crystal	case	method	remark	molecular ΔE_ads (negative for binding) [eV]
bare ruthenium(0001)	tetrakis(dimethylamido)hafnium adsorbed on a full inhibitor layer of methoxytrimethylsilane (bound by SiMe3(OMe) → SiC4H11O* + ½ H2; 2.5 per nm²), less one molecule per cell,, 1.57 nm² supercell	r²SCAN+rVV10	not checked against measurements	-1.67
bare tungsten(110)	bis(ethylbenzene)molybdenum adsorbed on a full inhibitor layer of bis(dimethylamino)dimethylsilane (bound by SiMe2(NMe2)2 → SiC4H12N* + C2H6N*; 1.3 per nm²), 1.48 nm² supercell	optB88-vdW//r²SCAN+rVV10	not checked against measurements; a structure isn't fully relaxed	-0.98
bare molybdenum(110)	isopropanol adsorbed, 1.12 nm² supercell	rev-vdW-DF2//r²SCAN+rVV10	this method missed its lab check on desorption	-1.03
amorphous SiO2 with 4.1 OH per nm²	tricarbonyl(2,3-dimethylbutadiene)ruthenium adsorbed on a full inhibitor layer of bis(dimethylamino)dimethylsilane (bound by SiMe2(NMe2)2 + H* → SiC4H12N* + C2H7N; 2.1 per nm²), less one molecule per cell,, 1.45 nm² cell	HSE06-D3(BJ)//r²SCAN+rVV10	not checked against measurements; one patch of a glass that a learned potential made; the reference layer relaxed to a lower form; the slab has a lower form	-0.71
bare copper(111)	dichlorobis(cyclopentadienyl)hafnium adsorbed on a full inhibitor layer of acetylacetone (enol) (bound by Hacac → C5H7O2* + ½ H2; 2.7 per nm²), less one molecule per cell,, 1.48 nm² supercell	rev-vdW-DF2//r²SCAN+rVV10	not checked against measurements; the inhibitors move aside, over an unknown barrier	-0.84
amorphous Si3N4 with 4.3 NH2 and 4.3 NH per nm²	(cyclopentadienyl)trimethoxohafnium adsorbed on a full inhibitor layer of acetylacetone (enol) (bound by Hacac + NH2* → C5H7O2* + NH3; 3.4 per nm²), less one molecule per cell,, 1.16 nm² cell	rev-vdW-DF2//r²SCAN+rVV10	not checked against measurements; one patch of a glass that a learned potential made; the slab has a lower form	-0.68
TiN (100), bare	butyl(dimethylamino)dimethylsilane adsorbed, 1.16 nm² supercell	rev-vdW-DF2//r²SCAN+rVV10	not checked against measurements; crowded by its periodic images	-1.24
amorphous Al2O3 surface bearing 7.2 OH groups per nm²	MoO2Cl2 adsorbed on a full inhibitor layer of acetic acid (bound by AcOH + OH* → C2H3O2* + H2O; 5.4 per nm²), less one molecule per cell,, 1.11 nm² supercell	ωB97M-V//r²SCAN+rVV10	not checked against measurements; one patch of a glass that a learned potential made; the reference layer relaxed to a lower form; the slab has a lower form	-1.19